Calculated properties

Compound	Case	Functional	Remark	Result
In0.5Ga0.5As(110) (clean surface)	As atom (bonded to 3 H, and to Ga of the surface) of intact adsorbed AsH3, adsorbate coverage of 0.69 per nm²	r²SCAN on r²SCAN+rVV10 geometries	the alloy is an ordered stand-in	Bader charge of As (ground state) 0.69 e; Bader charge of As (with the core hole, counting its charge) 0.45 e; adsorbate's gain of Bader electrons with the core hole (which overstates the charge transfer) 0.38
gallium monoarsenide (GaAs)	Sn-Cu pair (Sn_Ga–Cu_Ga), defect charge of -1	DFT-r2SCAN	-	Bader charge of As (one atom 1.4 Å from the defect's centre) -0.56 e; Bader charge of As (mean over 2 atoms 3.1 Å from the defect's centre) -0.59 e; Bader charge of As (mean over 2 atoms 3.3 Å from the defect's centre) -0.67 e; Bader charge of Ga (mean over 2 atoms 3.5 Å from the defect's centre) 0.65 e; Bader charge of As (one atom 4.1 Å from the defect's centre) -0.58 e; Bader charge of As (one atom 4.4 Å from the defect's centre) -0.68 e